Calculated properties

With r2SCAN + SOC, we obtain for electrons in Ag3CuIn4Te8 [P-4] (remark: The undoped crystal's own electrons and holes change the coefficient by 10 μV/K or more up to 10¹⁸ per cm³ at 600 K and up to 10¹⁸ at 900 K, and the second set's often at heavier doping and lower temperature too. Those values hang on the gap, and on giving electrons and holes the same relaxation time. r2SCAN usually makes a gap too narrow. HSE06 gives these bands a gap of 0.77 eV) a Seebeck coefficient (1e+18 cm⁻³ doping, 300 K) of -143 μV/K and a Seebeck coefficient (1e+19 cm⁻³ doping, 300 K) of -50 μV/K. With r2SCAN+rVV10, we obtain for orthorhombic Sr2ZnAs2 [Cmc2_1, orthorhombic] (at 300 K) a 100 × F_cubic/F_harmonic at classical thermal displacements of 18, a 4ph percentage of the scattering rate of heat-carrying modes of 10 and a Wigner coherence term as a percentage of total κL of 12. With r2SCAN + SOC, we obtain for tetragonal SrGaAlTe4 [P4/nbm, tetragonal] (remark: The undoped crystal's own electrons and holes change the coefficient by 10 μV/K or more up to 10¹⁸ per cm³ at 900 K, and the second set's often at heavier doping and lower temperature too. Those values hang on the gap, and on giving electrons and holes the same relaxation time. r2SCAN usually makes a gap too narrow. HSE06 gives these bands a gap of 1.33 eV) an undoped electrical conductivity over relaxation time at 600 K of 0.00021 ×10¹⁸ per Ω m s and an undoped electrical conductivity over relaxation time at 900 K of 0.011 ×10¹⁸ per Ω m s. With r2SCAN, we obtain for tetragonal BaPtGe3 [I4mm, tetragonal] an electron-phonon coupling strength of 0.40, a percentage of the electron-phonon coupling constant λ from the three lowest branches of 23 %, a superconducting transition temperature of 0.27 K, an anisotropic superconducting transition temperature of 0.28 K, a superconducting transition temperature from the McMillan formula of 0.31 K and a critical temperature Tc estimated with the Allen–Dynes equation of 0.31 K.